- CdHgS<sub>2</sub> in I-42d: Stillinger-Weber (force field) (remark: without LO-TO splitting) top optical phonon 367 cm⁻¹
- KHBr2 in R-3m: SevenNet-0 (machine-learned potential) elastic constant C44 1.42 GPa, Poisson's ratio (Hill average) 0.401, longitudinal speed of sound in a polycrystal 2.120 km/s, transverse speed of sound in a polycrystal 0.862 km/s, elastic Debye temperature 87.02 K